Computed values

When the Li<sub>i</sub><sup>0</sup> defect in rhombohedral CoNiO<sub>3</sub> [R-3] (40-atom cell, from the pure elements) is calculated with LDA (remark: doubtful: it includes the strain energy of another functional's geometry), the E<sub>f</sub> is -2.1 eV. We ran PBE on a neutral B interstitial in MnS [R-3m] (28-atom cell, Mn-rich) (remark: doubtful: it includes the strain energy of another functional's geometry) and found that its E<sub>f</sub> is 2.6 eV.